According to HSE06 ΔSCF on r²SCAN geometries, the O atom (of those within 4 Å) whose 1s level changes most at interstitial H (charge -1) in indium zinc oxide (amorphous, 2 In per 1 Zn) (remark: not checked against measurements; a learned potential made the glass; some sites may ionize in a larger cell; some sites aren't minima in HSE06; some sites include a lasting rearrangement of the glass; most sites probably have a lower form) has a 1-standard-deviation spread of the O 1s XPS chemical shift over 33 sites of 0.38 eV.
At the r²SCAN ΔSCF level, the O atom (of those within 4 Å) whose 1s level changes most at an O vacancy holding one H (charge -1; with two electrons trapped on metals) in indium zinc oxide (amorphous, 5 In per 1 Zn) (remark: not checked against measurements; a learned potential made the glass; most sites may ionize in a larger cell; some sites aren't minima in HSE06; most sites are probably less stable than at charge +1) shows a 1-standard-deviation spread of the O 1s XPS chemical shift over 13 sites of 0.30 eV.
According to HSE06 ΔSCF on r²SCAN geometries, the O atom (of those within 4 Å) whose 1s level changes most at an O vacancy (charge +2) in amorphous Ga-Zn oxide (Ga:Zn = 1:5) (remark: not checked against measurements; a learned potential made the glass; some sites include a lasting rearrangement of the glass) has a 1-standard-deviation spread of the O 1s XPS chemical shift over 29 sites of 0.49 eV.